DFT results

Formula, Symmetry, System, Method, Isotropic part of the nitrogen-14 hyperfine tensor [MHz], Nitrogen-14 anisotropic hyperfine parameter (A∥ − a)/2 [MHz], ¹⁴N nuclear quadrupole coupling constant [MHz], Site spin magnetisation (Voronoi-cell integration) [electrons]
wurtzite AlN, "P6_3mc, no. 186", "Sc_{Al}-Ca_{Al}, charge +1, spin 1, about Cs symmetry, nucleus: N with 4 Al at 1.85 to 1.90 Å, 2.8 Å from the atom with the most spin, mean of 2 alike", PBEsol on HSE06 geometries, 0.82, 1.68, 0.09, 0.065